DFT results

compound, symmetry, functional, plasma frequency ω_p [eV], √⟨v_F²⟩ [×10⁵ m/s], product of electrical resistivity ρ and carrier mean free path λ [×10⁻¹⁶ Ω m²], minimum plasma energy ħω_p [eV], largest principal value of ω_p [eV], ρλ along the most favorable axis [×10⁻¹⁶ Ω m²]
Al1 Ni2 Sc2, Immm, r2SCAN, 4.08, 4.10, 13.2, 2.26, 5.41, 8.78